[r2SCAN+rVV10] tetragonal (P42/nmc) Hf0.5Zr0.5O2 co-doped with 6.25 at.% Sr and 12.5 at.% Nb (cation basis), stress-free, one quasi-random Hf13Zr13Nb4Sr2O64 cell (remark: the tetragonal cell is distorted, and is tetragonal only on average): average transverse effective charge Z*T of Nb = 6.21 e, average transverse effective charge Z*T of Hf = 5.30 e, average transverse effective charge Z*T of Zr = 5.39 e, average transverse effective charge Z*T of Sr = 2.60 e, average transverse effective charge Z*T of O = -2.64 e
[r2SCAN+rVV10//rev-vdW-DF2] bond scission step SiH3N(C(CH3)(NCH(CH3)2))(CH(CH3)2)(a) → SiH2N(C(CH3)(NCH(CH3)2))(CH(CH3)2)(a) + H(a) on the Co(0001) facet (remark: the same calculation in rev-vdW-DF2 missed its lab check; a lower, chelated state may have been missed; the path may rise further; it probably has a faster way to split; only an estimate, as no saddle converged; further bonds break past the saddle): activation barrier relative to the adsorbed reactant = 0.09 eV
[r2SCAN+rVV10] amorphous Si2N2O, reaction Si-O + CH3OH → Si-OCH3 + H-O of one molecule with one Si-O bond, at one 1.63 Å bond picked for a low transition state and for a low product, with the attacked Si bonded to 3 O and 1 N, and the leaving O to 2 Si at an angle of 120° to the bond, in the product (remark: a learned potential made the glass; the attacked bond doesn't fully break): atoms-in-molecules (AIM) charge on the Si undergoing attack = 3.22 e, AIM charge on the departing oxygen atom = -1.56 e, AIM charge on the oxygen atom from the reactant molecule = -1.40 e, Bader charge on the transferred H atom = 0.67 e
[HSE06] InAl3As4 [P-43m], Ta on Al's site, an ordered alloy (remark: spin-orbit coupling matters here, and is left out; less sure for a partly filled d or f shell; a charge may not be stable): (0/1-) level relative to the valence band maximum = 2.15 eV, (0/1-) level's depth below the conduction band minimum = 0.00 eV
[r2SCAN molecular dynamics] WSe2 (tungsten diselenide), recoiling Se atom, 2H polytype, bonded to 3 W, 150-atom cell at 0 K, at r2SCAN+rVV10's lattice, kicked along [0.7 0.3 -1 0.48], 31° from pointing at a bonded neighbour, on a line that passes 0.9 Å from the Se atom 4.6 Å ahead (remark: not checked against measurements): displacement threshold energy Ed for creating a stable defect of any kind = 64.5 eV, Ed (Frenkel defect, not necessarily of the primary knock-on atom) = 64.5 eV
[HSE06] rutile (titania), vacancy-Mg pair (V_O–Mg_Ti), charge -1, spin 1/2, about C1 symmetry, nucleus: O with 3 Ti at 1.88 to 2.05 Å, 2.05 Å from the atom with the most spin, mean of 2 alike: principal component of A(¹⁷O) with the smallest absolute value = 0.59 MHz, ¹⁷O principal hyperfine coupling constant (middle by magnitude) = 6.95 MHz, principal component of A(¹⁷O) with the largest absolute value = 8.06 MHz, core-polarization contribution to the ¹⁷O isotropic hyperfine coupling constant = -0.81 MHz
[r2SCAN molecular dynamics] AlN (aluminum nitride) [P63mc], recoiling Al atom, wurtzite structure, bonded to 4 N, 192-atom cell at 0 K, kicked along [-0.52 1 -0.48 0.13], 41° from pointing at a bonded neighbour, on a line that passes 0.4 Å from the Al atom 3.1 Å ahead, one trajectory after a recoil of 61.6 eV: PKA displacement at t = 3.22 fs = 0.67 Å, PKA displacement at t = 4.86 fs = 0.99 Å, PKA displacement at t = 7.16 fs = 1.41 Å, PKA displacement at t = 10.94 fs = 2.01 Å, PKA displacement at t = 16.42 fs = 2.60 Å, PKA displacement at t = 24.14 fs = 3.02 Å
[ωB97M-V/SMD//B3LYP-D4] intermediate in the aqueous cleavage of the Si-C bond of Si(OH)3-CH2Si(OH)3 (a cluster model of SiC or SiCO) by HF2⁻, 3 further explicit waters, etchant at 1 mol/L, associative path; at this point: adduct: WBI of the Si–C bond to the leaving group = 0.74, IAO net charge q(Si) of the central atom = 1.82 e, IAO-derived partial atomic charge on the C being displaced = -1.19 e, Wiberg index of the Si–F bond just formed = 0.43
[HSE06 on r2SCAN+rVV10 geometries] ZrO2:(Y,V) in the polar Pca2₁ phase, on 6.25% and 6.25% of cation sites respectively, stress-free, one quasi-random Zr28Y2V2O64 cell (remark: not checked against measurements): theoretical VBM–CBM gap (counting any defect levels) = 3.40 eV
[PBEsol] α-cristobalite SiO2(101) with 4.9 single silanols per nm², band of the symmetric Si-C stretch of CH3 bonded to Si (mixed with the symmetric Si-O stretch of O bonded to two Si; one mode per cell) at the reacting site before the step O-SiMe3* + Al2Me6 → O-Al2Me5* + SiMe4 (earlier: SiMe3(NMe2) binds at O-H and loses NMe2 as HNMe2), 1.6 nm² cell (remark: not checked against measurements; less sure, as it couples to atoms that were held): out-of-plane IR intensity per cell = 1.0 km/mol
[PBE0-D3(BJ)/SMD//B3LYP-D4] Si–Cl bond-breaking reaction in water between HF and the Si(SiH3)3–Cl cluster model of halogen-etched Si, 6 further explicit waters, etchant at 1 mol/L, associative path (remark: this method missed its lab check; rough, as its top isn't a saddle): Δ‡G at 25 °C (greatest increase from the reactants or any preceding local minimum) = 38.5 kJ/mol, log10 of the per-bond transition state theory rate in s⁻¹ at 25 °C in 1 M etchant = 6.0
[RPBE] Nb monomer on Rh(100) (remark: the same calculation in r2SCAN+rVV10 missed its lab check on barriers; the adatom is metastable, as it's lower once it enters or rearranges the surface): Ed (hopping, easiest direction) = 1.020 eV, exchange diffusion barrier with a surface atom = 1.026 eV
[DD-PBE0 on HSE06 geometries] HfZrO4 (HZO) [Pc], H-Ti pair (H_i–Ti_Hf), polar orthorhombic phase, Hf and Zr in alternate (001) planes, charge -2, spin 1/2, about C1 symmetry, nucleus: O with 1 Hf at 2.02 Å, 1 Ti at 2.12 Å and 1 Zr at 2.13 Å, 2.12 Å from the atom with the most spin: ¹⁷O isotropic hyperfine coupling constant = 2.15 MHz, anisotropic ¹⁷O hyperfine coupling constant b (A∥ = a + 2b) = -2.11 MHz, ¹⁷O quadrupole coupling constant = 1.65 MHz, site spin magnetisation (Voronoi-cell integration) = 0.016 electrons
[HSE06-D3(BJ) on r2SCAN+rVV10 geometries] PtSSe (S-Pt-Se from the top) on HfS2 halfway between AbC AbC and AbC BcA stacking, sites lettered from the bottom, anions in capitals, strained to a common lattice (remark: not checked against measurements; sensitive to the layer spacing, which this method didn't relax): relative energy with respect to AbC AbC stacking = 37.30 meV per unit cell
[r2SCAN with HSE06 band edges] LiNbO3-type lithium tantalate, Re-for-Ta substitution (Re_Ta) (remark: spin-orbit coupling matters here, and is left out; less sure for a partly filled d or f shell; the host's gap is unsure): (2+/1+) level relative to the valence band maximum = 2.92 eV, (2+/1+) level's depth below the conduction band minimum = 2.52 eV
[r2SCAN with half a core hole] amorphous oxide of In and Ga in the atomic ratio 2:1, mean spectrum of 8 random O atoms, defect-free, quenched sample 6, 1 eV broadening, energy scale calibrated to ZnO's measured peak (remark: such values missed their lab check; a learned potential made the glass): oxygen K-edge photoabsorption onset (defined by σ reaching 0.25 Mb) = 531.54 eV, E_centroid (O K-edge XAS, 528–548 eV) = 538.57 eV, X-ray absorption peak energy Ep (O K edge, 1st of 2 peaks) = 533.4 eV, O K-edge NEXAFS peak energy (2nd peak out of 2) = 538.5 eV
[PBEsol on r2SCAN+rVV10 geometries] short-circuited WN(0001)/Hf0.5Zr0.5O2(001)/WN(0001) capacitor with a polar Pca2_1 film and W-terminated electrodes, 8 cation planes thick, ordered alloy, NiAs-type WN strained to fit the film, abrupt single-domain model, polarization counted from cubic fluorite (remark: not checked against measurements; the electrode is strained by up to 7.2%; sensitive to spin): electric field across the film thickness (negative when opposing the polarisation) = 0.8 MV/cm
[r2SCAN on HSE06 geometries] zinc-blende SiGe [F-43m], Se on Si's site, an ordered alloy, charge +1, spin 1/2, about Td symmetry, nucleus: Se with 4 Ge at 2.59 to 2.60 Å, part of the defect, 2.59 Å from the atom with the most spin: site spin magnetisation (Voronoi-cell integration) = 0.025 electrons
[harmonic transition-state theory on RPBE//rev-vdW-DF2] reaction NiCp(NO)* → Ni(NO)* + (Cp)* on Ni-terminated δ-Ni2Si(100) (axes b < a < c) precovered with 4.8 I per nm², 1.05 nm² cell (remark: the saddle has no imaginary mode on a rigid slab; may be too fast, as any rise to the separated fragments isn't counted): log10 of the reactive sticking coefficient at 300 °C, neglecting site blocking by the layer = -20.3
[r2SCAN ΔSCF on r2SCAN+rVV10 geometries] a-Si3N4 with 4.3 NH2 sites and 4.3 NH sites per nm² of surface, N atom (in a molecule with no bond to the surface; bonded to H and 2 Si) of intact adsorbed SiMe3(NHSiMe3), coverage 0.86 per nm² (remark: not checked against measurements; one small patch, and a learned potential made the glass; the surface is metastable, as it has a lower form): shift in N 1s binding energy relative to N bonded to H and 2 Si in SiMe3(NHSiMe3) gas = -1.65 eV, initial-state part of the N 1s shift (relative to N bonded to H and 2 Si in gaseous SiMe3(NHSiMe3)) = -0.58 eV, final-state (screening) part of the N 1s shift (relative to N bonded to H and 2 Si in gaseous SiMe3(NHSiMe3)) = -1.07 eV
[RPBE//rev-vdW-DF2] the reaction NH* → H* + N* on Ru(10-15) precovered with 8.9 NH per nm², 1.35 nm² cell (remark: the layer rearranges into a higher form than its reference, and a lower one may exist): activation barrier relative to the adsorbed reactant = 0.90 eV, reverse reaction barrier with respect to separately adsorbed products = 0.89 eV, TS energy shift, covered minus clean surface, gas-referenced = 1.37 eV
[optB86b-vdW on r2SCAN geometries] NbAl3 (niobium trialuminide) [I4/mmm], vacancy-assisted Re migration, starting from Re on Al's site and a vacancy of Al, whose lowest pair has Re moved to Nb's site, rich limits set by the pure elements or spontaneous vacancies, ignoring other compounds (remark: the same calculation in r2SCAN missed its lab check; an upper bound; diffusion in real samples may be far faster): Nb-rich activation energy for diffusion via equilibrium vacancies = 2.30 eV, Al-rich activation energy for diffusion via equilibrium vacancies = 2.86 eV
[PBEsol on HSE06 geometries] bixbyite yttrium(III) oxide, Zn-for-Y substitution (Zn_Y), charge -2, spin 1/2, on the Y site with 6 O at a mean 2.28 Å, about C1 symmetry, nucleus: Y with 6 O at 2.29 to 2.32 Å, 3.12 Å from the atom with the most spin (remark: this charge is never the stable one): site spin magnetisation (Voronoi-cell integration) = 0.089 electrons
[r2SCAN] amorphous oxide of In and Ga in the atomic ratio 3:1, O atom (bonded to 2 In and 2 Ga at 1.89 to 2.32 Å), defect-free, quenched sample 6 (remark: such values missed their lab check; a learned potential made the glass; the sign means little, as η is near 1): ¹⁷O C_Q = -2.23 MHz, quadrupolar asymmetry = 0.92